GGA-PBE predicts that Ga5P3As2 (R3m, rhombohedral) has a CBM effective mass of 0.06 m_0.

PBE+D3(BJ) gives ZnSnO2 (P4mm, tetragonal) a volume of 17 A^3/atom.

DFT-LDA predicts that Mg2HfGeO6 (R3, rhombohedral) has a calculated Eg of 4.2 eV.

B3LYP gives 2H-WSe2 (-1.2% uniaxial strain along [0001]) a calculated Eg of 1.8 eV. In experiments on WSe2 (P63/mmc), the band gap is 1.2 eV (n-type).